First-principles data

Crystal, System, Method, Remark, Result
reaction Rh(CH2CHCHCH2)(Cp)* → Rh(cyclo[CCHCHCHCH])(CH2CHCHCH2)* + H* on Rh(211) precovered with 11.2 H per nm², simulation cell of 1.78 nm² in the surface plane, RPBE//rev-vdW-DF2, -, "E_TS − E_IS, with the adsorbed reactant as initial state 0.61 eV; E_a,app (from the gas-phase reactant) 0.56 eV"
reaction Ru(acac)2(CO)2* → Ru(CH3C(O)CC(CH3)O)(acac)(CO)2* + H* on Al-terminated RuAl(100) precovered with 1.9 acac per nm², "1.61 nm² cell, acac: acetylacetonate", optB88-vdW//rev-vdW-DF2, the same calculation in rev-vdW-DF2 missed its lab check on clean surfaces' barriers; an adsorbed state may be short-lived, "E_TS − E_IS, with the adsorbed reactant as initial state 0.72 eV"
dissociation of adsorbed CH3OH to adsorbed CH3 and OH on the Ir(111) surface with PF3 preadsorbed at a coverage of 2.9 nm⁻², simulation cell of 1.03 nm² in the surface plane, RPBE//rev-vdW-DF2, -, "E_TS − E_IS, with the adsorbed reactant as initial state 2.15 eV; activation energy of the reverse reaction from the separately adsorbed products 2.00 eV; E_a,app (from the gas-phase reactant) 2.13 eV; ΔΔE_TS (covered − clean, each vs. gas phase) -0.11 eV"
the reaction CH3OH* → CH3* + OH* on Ru(0001) precovered with 2.9 tmm per nm², "1.02 nm² cell, tmm: trimethylenemethane", optB88-vdW//rev-vdW-DF2, "the same calculation in rev-vdW-DF2 missed its lab check on clean surfaces' barriers; a lower path, on which other bonds change too, may exist; only an estimate, as no saddle converged", "E_TS − E_IS, with the adsorbed reactant as initial state 1.88 eV; activation energy of the reverse reaction from the separately adsorbed products 2.25 eV; E_a,app (from the gas-phase reactant) 1.55 eV"
the reaction CHC(CH)N* → CHCCH* + N* on Co/Si-terminated CoSi2(110), -, RPBE//rev-vdW-DF2, the surface itself rearranges, "E_TS − E_IS, with the adsorbed reactant as initial state 1.81 eV"
reaction Al(CH3CH(CH2)CH3)2(Me-amd)* → Al(CH3CH(CH2)CH3)2* + Me-amd* on Al/Cu-terminated θ-CuAl2(101), "Me-amd: N,N'-dimethylacetamidinate", RPBE//rev-vdW-DF2, "the reactant is unbound in this method, so this means little", "E_TS − E_IS, with the adsorbed reactant as initial state 0.27 eV"
"surface reaction CH2NC* → CH2* + CN* on η2 CuAl(001) (Al/Cu termination, b < c < a setting)", -, RPBE//rev-vdW-DF2, -, "E_TS − E_IS, with the adsorbed reactant as initial state 1.05 eV"
"H-abstraction step of adsorbed Mo((CH3)3CN)2(N(CH3)2)2 on Mo(321) at an B areal density of 16.2 nm⁻², yielding Mo(CH3C(CH2)(CH3)N)((CH3)3CN)(N(CH3)2)2* and H*", simulation cell of 1.67 nm² in the surface plane, RPBE//rev-vdW-DF2, "an adsorbed state may be short-lived; the barrier may be far too high, as the path may not begin at the reactant's lowest pose", "E_TS − E_IS, with the adsorbed reactant as initial state 1.22 eV"
reaction Ni(iPr-amd)2* → Ni(iPr-amd)* + iPr-amd* on Ni/Si-terminated NiSi(111) precovered with 3.9 CH3 per nm², "1.54 nm² cell, iPr-amd: N,N'-diisopropylacetamidinate", rev-vdW-DF2, "this method missed its lab check on clean surfaces' barriers; an adsorbed state may be short-lived; the surface itself rearranges; the layer rearranges into a higher form than its reference, and a lower one may exist; a lower path may have been missed", "E_TS − E_IS, with the adsorbed reactant as initial state 0.33 eV"